Calculated properties

At the PET-OMat-S (machine-learned potential) level, HfTaMnAu9 (I4/mmm, no. 139) shows a V/N of 18.1 Å³/atom. According to DFT (LDA), a (10-11)-oriented surface of V4W (R-3m, no. 166) (10.6 Å slab) has a computed band gap E_g of 0.00 eV. At the DFT (r2SCAN) level, Sr substituting for Ca (site 1 of 3) in breyite (CaSiO3) (P-1) (1 in 6) shows a lattice parameter along the a axis of 6.732 Å, a unit-cell edge length b of 6.781 Å, a lattice parameter c of 9.519 Å, an avg. dopant–NN distance (6 neighbors) of 2.518 Å and a relative change in volume per atom of 3.225 %. According to DFT (r2SCAN), a (110)-oriented surface of Co2Ni2GeSi3 (Fmm2, no. 42) (11.0 Å slab) (remark: doubtful) has a workfunction of 4.87 eV. According to DFT (LDA), a Sn dopant on a Bi site in Cs2InBiI6 (R-3, no. 148) (1 out of 4) (remark: doubtful: it includes the strain energy of another functional's geometry) has an energy of substitution of -0.66 eV. According to DFT (r2SCAN), a (0001)-oriented surface of ScTi3In3 (P63/m, no. 176) (9.4 Å slab) has a surface energy of 1.25 J/m2. At the r2SCAN+D4+SOC level, a (10-10)-oriented surface of CdO (P63/mmc, no. 194) (10.0 Å slab) shows an electron affinity χ of 4.67 eV. At the DFT (r2SCAN) level, the (11-20) surface of Ru5Co3 (P3m1) (6.6 Å film) shows a near-Fermi-level density of states (DOS, window half-width ≈ 0.2 eV) of 1.053 states/eV per atom, a degree of spin polarisation around E_F of -5.79 % and a maximum local spin moment of 2.155 μ_B. According to DFT (r2SCAN), a neutral Nb antisite on the Pt site in Nb6WPt (I4/mmm, no. 139) (vs. pure elements, 32 atoms/cell) has a ΔE_f of 0.76 eV. At the DFT (r2SCAN) level, a Pd dopant on an Ag site in AgAl4 (I4/mmm, no. 139) (1 out of 5) shows an energy of substitution of -1.68 eV. According to DFT-PBEsol, Zn5Se2Te3 (Imm2, no. 44) has a S-wave velocity of the polycrystalline material of 2.138 km s⁻¹ and a Θ_D (elastic) of 241.2 K. According to DFT (r2SCAN), WB (P21/m) has a lattice parameter along the a axis of 3.164 Å, a unit-cell edge length b of 3.101 Å, a lattice parameter c of 4.515 Å, a mass per unit volume of 15.58 g/cm3, an average nearest-neighbour interatomic distance of 2.095 Å and a mean interatomic distance between tungsten and its 7 nearest neighbouring atoms of 2.355 Å. Measurements on WB (α, MoB type, I41/amd) find a density of 15.3 g/cm³. According to DFT-PBEsol, the (001) surface of TiVSn (I4/mmm) (21.4 Å film) has a workfunction of 4.14 eV. At the DFT (r2SCAN) level, a neutral Au-site vacancy in Ti3AuH3 (Pm-3n, no. 223) (28 atoms per supercell) shows a near-Fermi-level density of states (DOS, window half-width ≈ 0.4 eV) of 0.649 states/eV per atom. At the DFT-PBEsol level, a neutral Mo-site vacancy in Nb2MoN3 (P-6m2, no. 187) (48 atoms per supercell) shows a near-Fermi-level density of states (DOS, window half-width ≈ 0.4 eV) of 0.333 states/eV per atom. According to PBEsol+DMFT, a (10-10)-oriented surface of Zr2V3Ir (P63/mmc, no. 194) (4.4 Å slab) has a maximum dynamically screened moment of a d shell in the paramagnetic state of 0.527 μ_B, a largest instantaneous d-shell magnetic moment of 1.977 μ_B and a quasiparticle mass enhancement of 1.283. At the DFT (r2SCAN) level, a (110)-oriented surface of TaPd5Zn4 (P4/mmm, no. 123) (6.0 Å slab) shows a workfunction of 4.45 eV. According to hybrid DFT (HSE06), the (110) surface of NbCo2Ga (Fm-3m) (8.3 Å film) (remark: doubtful: it includes the strain energy of another functional's geometry) has a surface energy of 2.55 J/m2. At the DFT (r2SCAN) level, a neutral Co-on-Rh antisite in RhCo2Ni9 (P4/mmm) (48-atom cell, from the pure elements) shows a ΔE_f of -0.01 eV. According to DFT (LDA), a (010)-oriented surface of CaAgGe2 (P21/m, no. 11) (6.4 Å slab) has a workfunction of 3.84 eV. According to r2SCAN-L, a (100)-oriented surface of HfGa2 (Cmmm, no. 65) (7.9 Å slab) has a near-Fermi-level density of states (DOS, window half-width ≈ 0.2 eV) of 0.542 states/eV per atom. According to hybrid DFT (HSE06), Ni3Si4 (R-3m, no. 166) has a near-Fermi-level density of states (DOS, window half-width ≈ 0.2 eV) of 0.245 states/eV per atom. According to N12, Cs2IrCl4Br2 (I4/mmm, no. 139) has a magnetization M of 0.11 μ_B/atom. According to hybrid DFT (HSE06), a neutral Se-site vacancy (site 7 of 8) in Cu4Ga3AlSe8 (P1, no. 1) (vs. pure elements, 32 atoms/cell) (remark: doubtful: it includes the strain energy of another functional's geometry) has a ΔE_f of 3.08 eV. At the HSEsol level, a (101)-oriented surface of BaSr2Sc2O6 (I4/mmm, no. 139) (8.0 Å slab) shows an E_vac − E_VBM of 5.35 eV. At the DFT-PBEsol level, a neutral Ir vacancy (site 2 of 3) in Mo2Ir5Pt (Amm2) (32-atom cell, from the pure elements) shows a ΔE_f of 2.22 eV. According to PBEsol+D3, an I dopant on a Se site (next to 4 Cd) in Cd3Hg3S4Se2 (P3m1, no. 156) (1 out of 6) (remark: doubtful: it includes the strain energy of another functional's geometry) has an energy of substitution of 0.48 eV. According to DFT (r2SCAN), the (001) surface of In5As3Sb2 (C2/m) (13.1 Å film) has a workfunction of 4.46 eV. According to PET-OMat-S (machine-learned potential), ZrInSeS (R3m) (remark: without LO-TO splitting) has a highest Γ-point phonon frequency of 299 cm⁻¹. At the DFT-PBEsol level, a neutral Rh interstitial in YRhAu2 (I4/mmm) (36-atom cell, from the pure elements) shows a ΔE_f of 3.82 eV. At the DFT (r2SCAN) level, a (010)-oriented surface of VMo2 (P21/m, no. 11) (10.9 Å slab) shows a surface energy of 3.03 J/m2. According to hybrid DFT (HSE06), a neutral Cu-on-Zn antisite in SrIrCuZn (R3m) (32-atom cell, from the pure elements) (remark: doubtful: it includes the strain energy of another functional's geometry) has a ΔE_f of 0.72 eV.